the decomposition of surface-bound CH3C(C)CC(CH2)CH2 to surface-bound CH3C(C)CC(CH)CH2 and hydrogen adatom on Ru(10-15) was studied in harmonic transition-state theory on optB88-vdW//rev-vdW-DF2 (remark: the same calculation in rev-vdW-DF2 missed its lab check on barriers), where its log10 of the forward rate constant in s⁻¹ at 200 °C equals 7.0, its log10 of the forward rate constant in s⁻¹ at 300 °C equals 8.0, its log10 of the forward rate constant in s⁻¹ at 400 °C equals 8.8 and its log10 of the reverse rate coefficient in s⁻¹ per surface site at 300 °C, for unit coverages of the reacting species equals 6.5.